According to ωB97X-D3(BJ), the TS for gas-phase activation of H2O by RuCl4 via oxidative addition to form RuH(OH)Cl4 (triplet path) (remark: spin-contaminated) has a magnitude of the imaginary frequency of 430 cm-1, a Cl-O distance (additional bond between the two reactants) of 2.52 Å, a Cl-O Mayer bond order (additional bond between the two reactants) of 0.19, a total Hirshfeld charge on the first reactant's atoms of 0.03 e and a net spin population on the first reactant's atoms of 2.39.

According to ωB97X-D3(BJ), the transition state for the gas-phase protolysis reaction Co(CH2CHCH2)(CO)3 + H2O2 → Co(OOH)(CO)3 + CH3CHCH2 (triplet path) has a magnitude of the imaginary frequency of 1282 cm-1, a total Hirshfeld charge on the first reactant's atoms of 0.11 e and a net spin population on the first reactant's atoms of 1.92.

At the ωB97X-D3(BJ) level, the transition state for the gas-phase protolysis reaction SiF2I2 + HI → SiFI3 + HF (singlet path) shows a magnitude of the imaginary frequency of 250 cm-1 and a total Hirshfeld charge on the first reactant's atoms of -0.02 e.

According to ωB97X-D3(BJ), the transition state of the gas-phase reaction Hf(CH3)2Cp2 + SiH(NH2)3 → HfH(CH3)2Cp + Si(NH2)3(cyclo[CHCHCHCHCH]) (singlet path; second reactant: a molecular model of a hydride on nitride; surface modeled: silicon nitride) (remark: another of the model's groups binds in the highest saddle, which may lie too low) has a magnitude of the imaginary frequency of 76 cm-1, a Hf-Si distance (additional bond between the two reactants) of 3.05 Å, a Hf-Si Mayer bond order (additional bond between the two reactants) of 0.27, a Hf-N distance (additional bond between the two reactants) of 2.37 Å, a Hf-N Mayer bond order (additional bond between the two reactants) of 0.48 and a C-Si distance (additional bond between the two reactants) of 2.61 Å.

At the ωB97X-D3(BJ) level, the transition state of the gas-phase protolysis SiCl4 + (CH3)2NNH2 → SiCl3NHN(CH3)2 + HCl (singlet path) shows a magnitude of the imaginary frequency of 180 cm-1 and a total Hirshfeld charge on the first reactant's atoms of -0.34 e.

According to ωB97X-V, the NiCl2 + SiH2Cl2 → NiHCl + SiHCl3 ligand-exchange transition state in the gas phase (triplet path, step 1 of 2) has a magnitude of the imaginary frequency of 59 cm-1, a Ni-Cl distance (additional bond between the two reactants) of 2.44 Å, a Ni-Cl Mayer bond order (additional bond between the two reactants) of 0.39, a Ni-Si distance (additional bond between the two reactants) of 2.52 Å, a Ni-Si Mayer bond order (additional bond between the two reactants) of 0.29 and a total Hirshfeld charge on the first reactant's atoms of -0.05 e.

At the ωB97X-D3(BJ) level, the transition state of the gas-phase silylation SiH2I2 + SiHCl3 → SiHI2SiCl3 + H2 (singlet path) shows a magnitude of the imaginary frequency of 1221 cm-1, a Si-H distance (additional bond between the two reactants) of 1.62 Å, a Si-H Mayer bond order (additional bond between the two reactants) of 0.34 and a total Hirshfeld charge on the first reactant's atoms of 0.09 e.

According to ωB97X-D3(BJ), the transition state of the gas-phase oxygen transfer CuI + N2O → CuOI + N2 (singlet path) (remark: spin-contaminated) has a magnitude of the imaginary frequency of 714 cm-1, a Cu-N distance (additional bond between the two reactants) of 2.02 Å, a Cu-N Mayer bond order (additional bond between the two reactants) of 0.40, a total Hirshfeld charge on the first reactant's atoms of 0.17 e and a magnitude of the net spin population on the first reactant's atoms of 0.54.

At the ωB97X-D3(BJ) level, the TiF4 + In(CH3)3 → Ti(CH3)F3 + In(CH3)2F ligand-exchange transition state in the gas phase (singlet path) shows a magnitude of the imaginary frequency of 68 cm-1 and a total Hirshfeld charge on the first reactant's atoms of -0.22 e.

According to B3LYP-D4/C-PCM, the first transition state in the aqueous cleavage of the Si-Si bond of Si(OH)-Si across the dimer of a nine-atom cage cut from Si(100) and capped with H (a cluster model of silicon) by F⁻ (3 further explicit waters, etchant at 1 mol/L, associative path; at this point: Si-F forms) has a magnitude of the imaginary frequency of 80 cm-1, a Si-F distance (forming bond) of 2.126 Å and an angle between the forming bond and the bond to the leaving group of 79 degrees.

At the ωB97X-D3(BJ) level, the transition state of the gas-phase protolysis Ti(CH3)2Cp2 + CH3OH → Ti(CH3O)(CH3)Cp2 + CH4 (singlet path) shows a magnitude of the imaginary frequency of 874 cm-1, a Ti-H distance (additional bond between the two reactants) of 2.07 Å, a Ti-H Mayer bond order (additional bond between the two reactants) of 0.13 and a total Hirshfeld charge on the first reactant's atoms of 0.05 e.

According to ωB97X-D3(BJ), the transition state of the gas-phase oxidative addition Pt(CH3)2(CO)2 + Si2H6 → Pt(SiH3)2(CH3)2(CO)2 (singlet path) has a magnitude of the imaginary frequency of 215 cm-1 and a total Hirshfeld charge on the first reactant's atoms of 0.14 e.

At the ωB97X-D3(BJ) level, the SiH2I2 + AlI3 → SiHI3 + AlHI2 ligand-exchange transition state in the gas phase (singlet path) shows a magnitude of the imaginary frequency of 70 cm-1, a Si-Al distance (additional bond between the two reactants) of 3.02 Å, a Si-Al Mayer bond order (additional bond between the two reactants) of 0.12 and a total Hirshfeld charge on the first reactant's atoms of -0.06 e.

At the B3LYP-D4/C-PCM level, the second transition structure for H2O2 oxidation of the Ga-As bond in water, Ga(OH)2(H2O)-AsH2 cluster representing GaAs (4 further explicit waters, etchant at 1 mol/L, multistep oxidation; at this point: 2 H transfers) shows a magnitude of the imaginary frequency of 978 cm-1.

According to ωB97X-D3(BJ), the transition state for the gas-phase protolysis reaction PtClF(CO)2 + HF → PtF2(CO)2 + HCl (singlet path) has a magnitude of the imaginary frequency of 312 cm-1 and a total Hirshfeld charge on the first reactant's atoms of 0.09 e.

At the ωB97X-D3(BJ) level, the transition state of the gas-phase oxidative addition Rh(C2H4)2(acac) + SiH2Cl2 → RhH(SiHCl2)(C2H4)2(acac) (singlet path; acac: acetylacetonate) shows a magnitude of the imaginary frequency of 69 cm-1 and a total Hirshfeld charge on the first reactant's atoms of 0.09 e.